DFT results

Calculations on an In atom (bonded to 5 O; to 6 O without the defect; 1.39 Å from the defect) at an O vacancy (charge +2; the missing O was bonded to 2 In and 1 Ga; nearest metals In at 1.4 Å, In at 2.5 Å, Zn at 2.9 Å, Ga at 3.0 Å and Zn at 3.3 Å) in amorphous In-Ga-Zn oxide (In:Ga:Zn = 5:1:3) with r2SCAN (remark: such values missed their lab check, which had only other elements; a learned potential made the glass; includes a lasting rearrangement of the glass) yield a ¹¹⁵In quadrupolar coupling constant C_Q of 237 MHz and a quadrupolar asymmetry parameter ηQ of 0.64.

With HSE06 on r2SCAN geometries, we obtain for an In atom (bonded to 5 O; to 6 O without the defect; 2.69 Å from the defect) at an O vacancy (charge 0; the missing O was bonded to 4 In; nearest metals In at 1.8 Å, In at 2.0 Å, In at 2.4 Å, In at 2.7 Å and In at 3.9 Å) in amorphous InGaZnO_x (In/Ga/Zn molar ratio 10/1/1) (remark: such values missed their lab check, which had only other elements; a learned potential made the glass) a ¹¹⁵In quadrupolar coupling constant C_Q of 236 MHz.

Calculations on an In atom (bonded to 5 O; 3.14 Å from the defect) at an O vacancy (charge 0; the missing O was bonded to 3 In; nearest metals In at 1.7 Å, In at 2.1 Å, In at 2.5 Å, In at 3.1 Å and In at 3.1 Å) in amorphous In-Ga-Zn oxide (In:Ga:Zn = 4:1:1) with r2SCAN (remark: such values missed their lab check, which had only other elements; a learned potential made the glass; it may ionize in a larger cell) yield a ¹¹⁵In quadrupolar coupling constant C_Q of -278 MHz and a quadrupolar asymmetry parameter ηQ of 0.87.

With r2SCAN, we obtain for an In atom (bonded to 5 O at 2.03 to 2.48 Å) in amorphous InGaZnO_x (In/Ga/Zn molar ratio 3/1/1) (defect-free, quenched sample 5) (remark: such values missed their lab check, which had only other elements; a learned potential made the glass) a ¹¹⁵In quadrupolar coupling constant C_Q of 272 MHz and a quadrupolar asymmetry parameter ηQ of 0.38.

With HSE06 on r2SCAN geometries, we obtain for an In atom (bonded to 6 O; 3.54 Å from the defect) at an O vacancy holding one H (charge +1; as H on metal; the missing O was bonded to 2 In and 2 Ga; nearest metals Ga at 1.8 Å, Ga at 2.1 Å, In at 2.5 Å, In at 2.6 Å and In at 3.6 Å) in amorphous InGaZnO_x (In/Ga/Zn molar ratio 3/2/1) (remark: such values missed their lab check, which had only other elements; a learned potential made the glass) a ¹¹⁵In quadrupolar coupling constant C_Q of 167 MHz.

Calculations on an In atom (bonded to 5 O; 2.85 Å from the defect) at an O vacancy (charge +2; the missing O was bonded to 3 In; nearest metals In at 2.5 Å, In at 2.6 Å, In at 2.9 Å, Ga at 3.1 Å and In at 3.2 Å) in amorphous In-Ga-O with In:Ga = 3:1 with r2SCAN (remark: such values missed their lab check, which had only other elements; a learned potential made the glass; includes a lasting rearrangement of the glass) yield a ¹¹⁵In quadrupolar coupling constant C_Q of 253 MHz and a quadrupolar asymmetry parameter ηQ of 0.53.

With LAK on r2SCAN geometries, we obtain for an In atom (bonded to 5 O and 1 H; to 6 O without the defect; 2.29 Å from the defect) at an O vacancy holding one H (charge +1; as H on metal; the missing O was bonded to 4 In; nearest metals In at 2.0 Å, In at 2.4 Å, In at 2.5 Å, In at 2.7 Å and Zn at 3.1 Å) in amorphous In-Zn-O with In:Zn = 5:1 (remark: such values missed their lab check, which had only other elements; a learned potential made the glass) a ¹¹⁵In quadrupolar coupling constant C_Q of 225 MHz.

Calculations on an In atom (bonded to 5 O; 2.67 Å from the defect) at an O vacancy (charge 0; the missing O was bonded to 3 In and 1 Zn; nearest metals In at 1.7 Å, In at 2.2 Å, Zn at 2.3 Å, In at 2.7 Å and Zn at 3.4 Å) in amorphous In-Zn-O with In:Zn = 2:1 with HSE06 on r2SCAN geometries (remark: such values missed their lab check, which had only other elements; a learned potential made the glass; it may ionize in a larger cell) yield a ¹¹⁵In quadrupolar coupling constant C_Q of 221 MHz.

With r2SCAN, we obtain for an In atom (bonded to 5 O; 3.83 Å from the defect) at an O vacancy holding one H (charge -1; as H on metal; the missing O was bonded to 3 Ga; nearest metals Ga at 1.7 Å, Ga at 1.7 Å, Ga at 1.7 Å, Ga at 3.5 Å and Ga at 3.7 Å) in amorphous In-Ga-Zn oxide (In:Ga:Zn = 1:4:1) (remark: such values missed their lab check, which had only other elements; a learned potential made the glass; metals trap two of the electrons, and in HSE06 such forms are almost never as stable as charge +1) a ¹¹⁵In quadrupolar coupling constant C_Q of 176 MHz and a quadrupolar asymmetry parameter ηQ of 0.55.

Calculations on an In atom (bonded to 6 O; 3.12 Å from the defect) at an O vacancy holding two H (charge +2; as one H on metal and a hydroxyl; the missing O was bonded to 2 In and 2 Ga; nearest metals Ga at 1.8 Å, Ga at 1.9 Å, In at 2.7 Å, In at 3.2 Å and Ga at 3.5 Å) in amorphous In-Ga oxide (In:Ga = 2:1) with r2SCAN (remark: such values missed their lab check, which had only other elements; a learned potential made the glass; includes a lasting rearrangement of the glass) yield a ¹¹⁵In quadrupolar coupling constant C_Q of -319 MHz and a quadrupolar asymmetry parameter ηQ of 0.22.

Calculations on an In atom (bonded to 5 O; to 6 O without the defect; 2.32 Å from the defect) at an O vacancy (charge +2; the missing O was bonded to 1 In and 3 Zn; nearest metals Zn at 1.9 Å, Zn at 2.3 Å, In at 2.3 Å, Zn at 2.6 Å and Zn at 2.9 Å) in amorphous In-Zn oxide (In:Zn = 1:2) with HSE06 on r2SCAN geometries (remark: such values missed their lab check, which had only other elements; a learned potential made the glass) yield a ¹¹⁵In quadrupolar coupling constant C_Q of -156 MHz.

With r2SCAN, we obtain for an In atom (bonded to 6 O; 3.90 Å from the defect) at an O vacancy (charge +2; the missing O was bonded to 2 Ga; nearest metals Ga at 1.9 Å, Ga at 2.7 Å, Ga at 2.8 Å, In at 2.8 Å and Ga at 3.1 Å) in amorphous In-Ga-O with In:Ga = 1:2 (remark: such values missed their lab check, which had only other elements; a learned potential made the glass) a ¹¹⁵In quadrupolar coupling constant C_Q of 160 MHz and a quadrupolar asymmetry parameter ηQ of 0.17.

With r2SCAN, we obtain for an In atom (bonded to 5 O; to 6 O without the defect; 2.69 Å from the defect) at an O vacancy (charge +2; the missing O was bonded to 2 In, 1 Ga and 1 Zn; nearest metals Zn at 2.0 Å, Ga at 2.5 Å, In at 2.6 Å, In at 2.7 Å and Ga at 2.8 Å) in amorphous In-Ga-Zn oxide (In:Ga:Zn = 2:1:2) (remark: such values missed their lab check, which had only other elements; a learned potential made the glass) a ¹¹⁵In quadrupolar coupling constant C_Q of -203 MHz and a quadrupolar asymmetry parameter ηQ of 0.44.

With r2SCAN, we obtain for an In atom (bonded to 6 O; 3.90 Å from the defect) at an O vacancy holding one H (charge +1; as H on metal; the missing O was bonded to 2 In and 2 Ga; nearest metals In at 2.1 Å, Ga at 2.2 Å, Ga at 2.4 Å, In at 2.5 Å and Zn at 2.9 Å) in amorphous InGaZnO_x (In/Ga/Zn molar ratio 2/3/1) (remark: such values missed their lab check, which had only other elements; a learned potential made the glass) a ¹¹⁵In quadrupolar coupling constant C_Q of -264 MHz and a quadrupolar asymmetry parameter ηQ of 0.55.

Calculations on an In atom (bonded to 4 O; 3.90 Å from the defect) at an O vacancy holding two H (charge 0; as two H on metals; the missing O was bonded to 3 In; nearest metals In at 1.9 Å, In at 2.3 Å, In at 2.4 Å, Zn at 3.2 Å and Zn at 3.3 Å) in amorphous In-Zn-O with In:Zn = 1:1 with HSE06 on r2SCAN geometries (remark: such values missed their lab check, which had only other elements; a learned potential made the glass; includes a lasting rearrangement of the glass) yield a ¹¹⁵In quadrupolar coupling constant C_Q of -329 MHz.

Calculations on an In atom (with a share of the trapped electrons; neighbours O at 2.06, 2.11 and 2.24 Å; nearest metal In at 2.79 Å; 4.55 Å from the defect) at interstitial H (charge -1; as a hydroxyl; nearest metals Ga at 2.3 Å, Ga at 2.6 Å, In at 2.6 Å, Ga at 2.7 Å and In at 2.7 Å) in amorphous In-Ga-O with In:Ga = 1:1 with r2SCAN (remark: such values missed their lab check, which had only other elements; a learned potential made the glass; metals trap two of the electrons, and in HSE06 such forms are almost never as stable as charge +1; includes a lasting rearrangement of the glass) yield a ¹¹⁵In quadrupolar coupling constant C_Q of 410 MHz and a quadrupolar asymmetry parameter ηQ of 0.32.